Calculated properties

When CaNiGe3 in I4mm is calculated with r2SCAN meta-GGA, the shear modulus is 39 GPa and the E-modulus is 102 GPa. When the dilute limit of Cu doping in hexagonal Ta3VN4 in P-6m2 is calculated with r2SCAN meta-GGA, the E_sol(Cu) is 2.33 eV, the enthalpy of dissolution per Cu atom at saturation is 2.33 eV and the relaxation volume of the Cu solute is -2.4 Å³.